First-principles data

We ran MVS on KInPo in P21/m and found that its hole eff. mass (directional harmonic avg.) is 0.147 m₀.
We ran mBJ on 15R-CSi (+1.6% uniaxial deformation along [1-100], cell otherwise fixed) and found that its hole eff. mass (directional harmonic avg.) is 0.591 m₀. In the lab, unstrained CSi (α, hexagonal, P63mc) shows a hole mass of 1 m_e.
When rhombohedral gallium aluminum nitride Ga4Al3N7 in R3m, #160 is calculated with r2SCAN+rVV10, the hole eff. mass (directional harmonic avg.) is 0.761 m₀.
We ran mTASK on hexagonal cesium scandium telluride CsScTe2 in P63/mmc, #194 and found that its hole eff. mass (directional harmonic avg.) is 0.411 m₀.